Computed values

With HSE06 hybrid DFT, we obtain for the CoAu₂AgIn(112̄0) surface (P3m1) (d_slab = 4.3 Å) (remark: doubtful: it includes the strain energy of another functional's geometry) a specific surface energy of 0.71 J/m^2.
Calculations on a Co-for-Ga substitution (4-fold site) in Ca₂Ga₂O₅ (Ima2) (12.5% Co-doped) with HSE06 hybrid DFT yield a cell parameter a of 14.61 Å, a cell parameter along the b axis of 5.562 Å, a lattice parameter c of 5.363 Å, an average distance from the dopant site to its 4 nearest neighbors of 1.865 Å and a volume change per atom of 0.035 %.